Simulation summary

[DFT-r2SCAN] hexagonal ZrO, +1.5% (0001) biaxial strain, out-of-plane dimension fixed: mean nearest-neighbor separation = 2.204 Å, shortest center-to-vertex distance in the O coordination polyhedron = 2.165 Å, longest O bond length in the first coordination shell = 2.284 Å
[DFT-r2SCAN] Y₂Sc₂BiSe₃ (space group Cmmm), same cell size and shape as Y₂Sc₂BiTe₃: mean nearest-neighbor separation = 2.976 Å, mean distance between the selenium site and the 6 closest atoms = 3.000 Å
[DFT-r2SCAN] 15R-SiC, [112̄0], [11̄00] shear strain component = +0.75%: mean nearest-neighbor separation = 1.882 Å, shortest center-to-vertex distance in the Si coordination polyhedron = 1.881 Å, longest Si bond length in the first coordination shell = 1.894 Å
[DFT-r2SCAN] MgSc2Sn2 (space group P4/mbm), on the lattice of MgSc2Ge2: mean nearest-neighbor separation = 2.711 Å, mean distance between the tin site and the 9 closest atoms = 2.813 Å
[DFT-r2SCAN] Y2O (space group P-3m1), on the lattice of Sc2O: mean nearest-neighbor separation = 2.277 Å, mean distance between the yttrium site and the 3 closest atoms = 2.277 Å
[DFT-HSE06] GeSnSTe (space group R3m), [112̄0], [0001] shear strain component = +5.4%: mean nearest-neighbor separation = 2.757 Å, shortest center-to-vertex distance in the S coordination polyhedron = 2.719 Å, longest S bond length in the first coordination shell = 3.391 Å
[DFT-r2SCAN] SrGeSe₂ (space group Pmc2₁), same cell size and shape as SrSnSe₂: mean nearest-neighbor separation = 2.726 Å, mean distance between the germanium site and the 6 closest atoms = 3.144 Å
[DFT-PBEsol] GaP (space group R3̄m), [112̄0], [11̄00] shear strain component = +1.5%: mean nearest-neighbor separation = 2.283 Å, shortest center-to-vertex distance in the P coordination polyhedron = 2.203 Å, longest P bond length in the first coordination shell = 2.375 Å
[r2SCAN+D3(BJ)] IrSnSe4 (space group P2/m), on the lattice of IrSnS4: mean nearest-neighbor separation = 2.469 Å, mean distance between the selenium site and the 3 closest atoms = 2.536 Å
[DFT-r2SCAN] AgHgAl₂O₄ (space group P6̄m2), same cell size and shape as AgAuAl₂O₄: mean nearest-neighbor separation = 1.962 Å, mean distance between the mercury site and the 2 closest atoms = 2.270 Å
[DFT-r2SCAN] Mg₃Hg₅S₇Se (space group P3m1), same cell size and shape as Cd₃Hg₅S₇Se: mean nearest-neighbor separation = 2.551 Å, mean distance between the magnesium site and the 4 closest atoms = 2.522 Å
[DFT-r2SCAN] Hf₅TaAg₂ (space group P4̄m2), +2.4% strain along [001], no Poisson relaxation: mean nearest-neighbor separation = 2.796 Å, shortest center-to-vertex distance in the Ta coordination polyhedron = 2.766 Å, longest Ta bond length in the first coordination shell = 3.314 Å
[DFT-HSE06] rutile SnO2 (space group P42/mnm), +2.25% shear strain between [110] and [001]: mean nearest-neighbor separation = 2.055 Å, shortest center-to-vertex distance in the Sn coordination polyhedron = 2.049 Å, longest Sn bond length in the first coordination shell = 2.076 Å
[DFT-HSE06] SrPdO₃ (space group P6₃/mmc), same cell size and shape as SrNiO₃: mean nearest-neighbor separation = 2.102 Å, mean distance between the palladium site and the 6 closest atoms = 1.954 Å
[DFT-PBEsol] Y3CoScS7 (space group P63), on the lattice of Y3CoAlS7: mean nearest-neighbor separation = 2.432 Å, mean distance between the scandium site and the 4 closest atoms = 2.372 Å
[DFT-PBEsol] EuZnSbF (space group P4/nmm), +2.25% shear strain between [001] and [100]: mean nearest-neighbor separation = 2.596 Å, shortest center-to-vertex distance in the Sb coordination polyhedron = 2.696 Å, longest Sb bond length in the first coordination shell = 2.725 Å
[DFT-r2SCAN] Lu₃PdNi₂ (space group P4/mmm), same cell size and shape as Sc₃PdNi₂: mean nearest-neighbor separation = 2.749 Å, mean distance between the Lu site and its first-shell neighbors = 2.919 Å
[DFT-HSE06] SrLa2SnO6 (space group R-3), on the lattice of CaLa2SnO6: mean nearest-neighbor separation = 2.125 Å, mean distance between the strontium site and the 6 closest atoms = 2.377 Å
[DFT-r2SCAN] BaRhSeO6 (space group P312), on the lattice of BaRhTeO6: mean nearest-neighbor separation = 1.967 Å, mean distance between the selenium site and the 6 closest atoms = 1.849 Å
[r2SCAN+D3(BJ)] CuF₃ (space group C2/m), [010], [001] shear strain component = +1.5%: mean nearest-neighbor separation = 1.901 Å, shortest center-to-vertex distance in the F coordination polyhedron = 1.900 Å, longest F bond length in the first coordination shell = 1.902 Å
[DFT-r2SCAN] La₃Ag₃Sb₄ (space group I4̄3d), same cell size and shape as La₃Au₃Sb₄: mean nearest-neighbor separation = 2.930 Å, mean distance between the silver site and the 8 closest atoms = 2.986 Å
[DFT-PBEsol] Lu₂Cu₂S₅ (space group P4₂/m), same cell size and shape as La₂Cu₂S₅: mean nearest-neighbor separation = 2.461 Å, mean distance between the lutetium site and the 8 closest atoms = 2.939 Å
[DFT-PBEsol] TiCo (space group Pm-3m), -3.6% uniaxial strain along [111], other dimensions held: mean nearest-neighbor separation = 2.451 Å, shortest center-to-vertex distance in the Ti coordination polyhedron = 2.451 Å, longest Ti bond length in the first coordination shell = 2.532 Å
[DFT-r2SCAN] FeB-type TiSi, [001], [100] shear strain component = +1.2%: mean nearest-neighbor separation = 2.476 Å, shortest center-to-vertex distance in the Ti coordination polyhedron = 2.556 Å, longest Ti bond length in the first coordination shell = 2.768 Å
[DFT-r2SCAN] Zr₂CoSi₂ (space group C2/m), +1.5% strain along [001], no Poisson relaxation: mean nearest-neighbor separation = 2.476 Å, shortest center-to-vertex distance in the Co coordination polyhedron = 2.258 Å, longest Co bond length in the first coordination shell = 2.414 Å
[DFT-r2SCAN] CuAlSnSe₄ (space group Imma), same cell size and shape as CuIrSnSe₄: mean nearest-neighbor separation = 2.466 Å, mean distance between the aluminum site and the 6 closest atoms = 2.574 Å
[r2SCAN+D3(BJ)] TiTaS₂Te₂ (space group P3m1), same cell size and shape as ZrTaS₂Te₂: mean nearest-neighbor separation = 2.579 Å, mean distance between the titanium site and the 3 closest atoms = 2.427 Å
[DFT-HSE06] Mg₄SiGeO₈ (space group F4̄3m), +1.5% (001) biaxial strain, out-of-plane dimension fixed: mean nearest-neighbor separation = 1.820 Å, shortest center-to-vertex distance in the Si coordination polyhedron = 1.681 Å, longest Si bond length in the first coordination shell = 1.681 Å
[DFT-r2SCAN] FeB-type MnB (space group Pnma), +1.5% biaxial strain in the (010) plane, other dimensions held: mean nearest-neighbor separation = 1.989 Å, shortest center-to-vertex distance in the B coordination polyhedron = 1.803 Å, longest B bond length in the first coordination shell = 1.803 Å
[DFT-PBEsol] NaCuPS₄ (space group I4̄), same cell size and shape as AgCuPS₄: mean nearest-neighbor separation = 2.151 Å, mean distance between the sodium site and the 4 closest atoms = 2.613 Å
[DFT-r2SCAN] Nb6Sn2As (space group P-62m), on the lattice of Hf6Sn2As: mean nearest-neighbor separation = 2.746 Å, mean distance between the Nb site and its first-shell neighbors = 3.103 Å
[DFT-r2SCAN] FeAlSn (space group I4mm), same cell size and shape as FeAlGe: mean nearest-neighbor separation = 2.491 Å, mean distance between the tin site and the 10 closest atoms = 2.604 Å